Q: What does GW (G0W0 from PBE) give for monoclinic ordered Sn0.25Ge0.75Se (Pm)?
A: The calculated VBM–CBM gap is 0.82 eV.